| Crystal | Symmetry | Method | Mean ε2 over 800–2500 nm (interband only, no Drude term) |
|---|---|---|---|
| tetragonal Fe-Ir-Zn compound Fe2Ir3Zn | P4/mmm, No. 123 | r²SCAN | 19 |
| Sc2TaIr5B2 | P4/mbm | r²SCAN | 12 |